β-Si3N4(0001) with 6.0 OH and 6.0 NH per nm², etch step (*N)2SiF2 + HCl(g) → (*N)SiClF2 + *NH (HCl breaking the Si-N back bond; once the site has reacted with 1 HF; the site also has a dative bond to *NH2), 1.50 nm² cell; HSE06-D3(BJ)//r2SCAN+rVV10 (remark: one edge is a state of the slab's back; the surface is metastable, as it has a lower form); calculated band gap of the thin slab before the reaction step, including surface states 5.03 eV; pre-reaction highest occupied energy level of the slab with respect to vacuum -7.04 eV; lowest unoccupied level of the slab relative to the vacuum level before reaction -2.01 eV
Si(110), with one H on each top Si atom, etch step (*Si)(*SiH)SiF2 + HF(g) + HF(g) → (*SiH)SiF3 + *SiH + HF(g) (HF breaking the Si-Si back bond, with a second HF as the proton's relay; once the site has reacted with 1 HF), 1.25 nm² cell; HSE06-D3(BJ)//r2SCAN+rVV10 (remark: its k-points omit Γ, so the gap may be too wide); calculated band gap of the thin slab before the reaction step, including surface states 2.49 eV; pre-reaction highest occupied energy level of the slab with respect to vacuum -5.75 eV; lowest unoccupied level of the slab relative to the vacuum level before reaction -3.26 eV; calculated post-step slab gap (thin slab, incl. surface states, free of gaseous products) 2.55 eV; top of the slab's occupied states relative to vacuum at the end of the step, with any evolved gas removed -6.03 eV; E$_{LUMO}$ of the reacted slab (E$_{vac}$ = 0, any gas product removed) -3.48 eV
non-crystalline SiO$_{2}$ carrying 4.1 Si-CH$_{3}$ moieties per nm², etch step (*O)3Si(CH3) + H2O(g) → (*O)2Si(CH3)(OH) + *OH (H2O breaking the Si-O back bond), four-coordinate Si site, Si-O = 1.61/1.64/1.66 Å and Si-C = 1.84 Å in the initial state, 1.66 Å bond dissociates, 1.45 nm² periodic cell; r2SCAN+rVV10 (remark: one patch of a glass that a learned potential made; one site of one small amorphous model); calculated band gap of the thin slab before the reaction step, including surface states 6.14 eV; calculated HOMO–LUMO gap of the thin slab at the transition state, including surface states 6.07 eV